Compound & Symmetry & System & Method & EA [eV] \\
\hline
BaS2 & C2/c & (010) surface, 4.8 Å film & DFT-PBE & 3.34 \\
CdI2-type GeI$_{2}$ & P-3m1 & 2D sheet, 3 ML & rev-vdW-DF2 & 3.98 \\
orthorhombic Zn$_{5}$S$_{2}$SeTe$_{2}$(010) & Imm2 & thickness t = 4.1 Å & DFT-PBE & 3.47 \\
orthorhombic AlGa$_{2}$As$_{3}$(010) & Imm2 & thickness t = 6.0 Å & HSE06@PBE & 4.77 \\